| crystal | symmetry | case | theory | remark | result |
|---|---|---|---|---|---|
| monoclinic zirconia | P2$_1$/c, #14 | Si atom occupying an O lattice site, substitutional on Wyckoff letter e (multiplicity 4), CN(Zr) = 3, CN(O) = 1, overall mean neighbour distance 2.21 Å | DFT-HSE06 | a charge may not be stable; the host's gap may be too narrow | E$_c$ − ε(3-/2-) 0.15 eV; E$_c$ − ε(4-/3-) 0.11 eV |
| interstitial H in amorphous In-Sn oxide (In:Sn = 5:1) | - | 155-atom sample no. 3 | DFT-r2SCAN | a learned potential made the glass; not checked against measurements; the RPA puts such levels lower in energy | +1/-1 charge-state transition level measured downward from the CBM (each charge at its preferred site, non-hydride configurations excluded at -1) -1.45 eV; +1/-1 transition level depth below the conduction band edge, from the global-minimum site of each charge state -0.99 eV |
| vacancy of B beside O on N's site in free-standing monolayer h-BN | - | - | dielectric-dependent range-separated hybrid r2SCAN | the conduction band edge is a weakly bound state; such values missed their lab check | E$_c$ − ε(1-/0) 3.44 eV |
| amorphous gallium zinc oxide (Ga:Zn = 1:5 in atomic ratio) with interstitial oxygen | - | at a site where it relaxes in charge state 0 to a peroxide ion, with O–Zn bonds of 2.02, 2.03 and 2.10 Å on one O and 1.96 and 2.16 Å on the other | DD-PBE0 | a learned potential made the glass; not checked against measurements, and a related check on crystals missed; a single hole may be bound too weakly; one site in one model; includes a lasting rearrangement of the glass | E$_c$ − ε(1-/0) 0.99 eV; ε(1-/0) − E$_v$ 2.55 eV |